Compound, Space group, Functional, Result
Sr4CaAu2O8, I4/mmm, r²SCAN, compression modulus 103 GPa
Sr₂UMoO₆, P2₁/c, r2SCAN+U, magnetization M 0.4 μB per atom
Ac₂Fe₂Ge₂C, C2/m, r²SCAN, Ge NQCC (absolute value) 40.2 MHz; highest nuclear quadrupole resonance frequency of germanium 6.36 MHz; V_zz at the C nucleus -2.44 ×10²¹ V/m²; η_Q(C) 0.12
PdAl₆Si₂, P6̄2m, r²SCAN, plasma energy ħω_p 5.70 eV; root-mean-square Fermi velocity 8.64 ×10⁵ m/s; electrical resistivity times electron MFP 14.8 ×10⁻¹⁶ Ω m²; lowest plasma frequency ω_p 4.65 eV; largest principal plasma frequency 7.37 eV; resistivity × MFP along the best axis 9.82 ×10⁻¹⁶ Ω m²
CsTlFe2Cl6, C2/c, r2SCAN+U+rVV10, V_zz at the Cs nucleus 6.39 ×10²¹ V/m²; η_Q(Cs) 0.10; Cs NQCC (absolute value) 0.530 MHz; highest nuclear quadrupole resonance frequency of cesium 0.113 MHz; V_zz at the Tl nucleus -7.00 ×10²¹ V/m²; η_Q(Tl) 0.22
Sr₄Rh₇P₆, Im3̄m, r²SCAN, Sr 4d PDOS at E_F (states/eV/Sr atom) 0.19; Rh 4d PDOS at E_F (states/eV/Rh atom) 0.27; P 3p PDOS at E_F (states/eV/P atom) 0.22
InPF₆, R3̄m, r²SCAN, In 5s electron count per atom (filled states) 2.0; band center ε_5s − E_VBM of occupied In states -0.45 eV; In 5p electron count per atom (filled states) 0.3; band center ε_5p − E_VBM of occupied In states -4.61 eV; P 3p electron count per atom (filled states) 0.8; band center ε_3p − E_VBM of occupied P states -7.42 eV
U₄RuPt, P1, r²SCAN, electronic density of states at the Fermi level N(E_F) 1.44 per eV per atom